Simulation summary

* amorphous SiO₂ with 4.1 OH/nm², band of the C-C stretch of CH3 bonded to C (mixed with the N-C stretch of CH2 bonded to C and N; the lower in wavenumber of 2 such; one mode per cell) at the reacting site after the step (O)2Hf(NEtMe)2* + H2O → (O)2Hf(NEtMe)(OH)* + HNEtMe (earlier: Hf(NEtMe)4 binds at O-H and loses NEtMe as HNEtMe, then the grafted group loses NEtMe as HNEtMe to another O-H), cell covering 1.5 square nanometres: r2SCAN+rVV10 (remark: one small patch, and a learned potential made the glass; the product may have lower forms) average length of the stretching bonds 1.524 Å, bond-projected interatomic force constant in Cartesian coordinates 17.8 eV/Å², weight of the assigned motion in the band 27 %
* bare ruthenium (0001) substrate, band of the C-H stretch of CH bonded to two C and Ru (the higher in wavenumber of 2 such; 5 modes per cell) at the reacting site after the step RuCp2 → Ru(C5H5)* + C5H5*, cell covering 1.0 square nanometres: DFT (PBEsol) (remark: the product may have lower forms) average length of the stretching bonds 1.090 Å
* β-Si₃N₄(0001) with NH₂ and NH coverages of 6.0 and 6.0 nm⁻², band of the symmetric C-H stretch of CH3 bonded to C (6 modes per cell) at the reacting site after the step N-H* + Mo(NtBu)2(NMe2)2 → N-Mo(NtBu)2(NMe2)* + HNMe2, cell covering 1.5 square nanometres: DFT (PBEsol) (remark: the product may have lower forms) average length of the stretching bonds 1.103 Å
* hydroxylated m-HfO₂(1̄11) with 2.3 terminal and 2.3 bridging OH groups per nm², band of the O-H stretch of weakly hydrogen-bonded OH bonded to two Hf (one mode per cell) at the reacting site after the step O-H* + SiH3(NSi2H6) → O-SiH3* + disilazane, cell covering 1.3 square nanometres: rev-vdW-DF2 (remark: the product may have lower forms) average length of the stretching bonds 0.986 Å
* amorphous InGaZnO₄ with 6.9 OH/nm², band of the O-H stretch of hydrogen-bonded OH bonded to Ga and In (the lower in wavenumber of 2 such; one mode per cell) at the reacting site after the step O-H* + O-WF5* → (O)2WF4* + HF (earlier: WF6 binds at O-H and loses F as HF), cell covering 1.2 square nanometres: rev-vdW-DF2 (remark: one small patch, and a learned potential made the glass; the product may have lower forms) average length of the stretching bonds 1.006 Å
* Si(110) surface with all other sites capped by H, band of the symmetric Ga-C stretch of CH3 bonded to Ga (one mode per cell) at the reacting site after the step Ga(CH3)3(g) → Ga(CH3)2* + CH3* (at two bonded surface atoms (bare Si and bare Si)), cell covering 1.3 square nanometres: r2SCAN+rVV10 (remark: the product may have lower forms) average length of the stretching bonds 1.969 Å, bond-projected interatomic force constant in Cartesian coordinates 11.2 eV/Å²
* SH/H-terminated Ge(100)-(2×1) (one of each per dimer, all SH on the same side of the dimer row), band of the S-H stretch of SH bonded to Ge and Hf (one mode per cell) at the reacting site after the step S-H* + HfCl4 → S-HfCl3* + HCl, cell covering 1.3 square nanometres: DFT (PBEsol) (remark: the product may have lower forms) average length of the stretching bonds 1.361 Å
* hydroxylated TiO₂ (anatase) (001), terminal OH density 4.7/nm², band of the O-H stretch of OH bonded to Ti (one mode per cell), cell covering 1.3 square nanometres: r2SCAN+rVV10 (remark: the real surface's full reconstruction is left out) average length of the stretching bonds 0.964 Å, bond-projected interatomic force constant in Cartesian coordinates 49.1 eV/Å²
* bare Rh(111), band of the O-C stretch of CH3 bonded to O (one mode per cell) at the reacting site before the step OMe* + H* → MeOH (earlier: MeOH dissociates at a bond to H), 1.0 nm² cell: DFT (PBEsol) average length of the stretching bonds 1.425 Å
* bare hexagonal La2O3(0001), band of the Hf-Cl stretch of Cl bonded to Hf and La (one mode per cell) at the reacting site after the step HfCl4 → HfCl3* + Cl*, 1.2 nm² cell: rev-vdW-DF2 (remark: other bonds also changed, which the equation doesn't show; the product may have lower forms) average length of the stretching bonds 2.441 Å
* clean Si₀.₂₅Ge₀.₇₅(001)-(2×1) surface, band of the Si-B stretch of BH2 bonded to Si (one mode per cell) at the reacting site after the step BH3(g) → BH2* + H* (at the two atoms of one dimer (bare Si and bare Si)), cell covering 2.5 square nanometres: r2SCAN+rVV10 (remark: the product may have lower forms) average length of the stretching bonds 1.943 Å, bond-projected interatomic force constant in Cartesian coordinates 13.2 eV/Å²
* bare molybdenum (110) substrate, band of the C-H stretch of CH3 bonded to three Mo (the lower in wavenumber of 2 such; one mode per cell) at the reacting site after the step Pt(MeCp)Me3 → Pt(MeCp)Me2* + Me*, cell covering 1.1 square nanometres: rev-vdW-DF2 (remark: other bonds also changed, which the equation doesn't show; the product may have lower forms) average length of the stretching bonds 1.138 Å